First-principles data

With r2SCAN+U, we obtain for W3NbO8 (#69) a heat of formation of -2.2 eV atom⁻¹.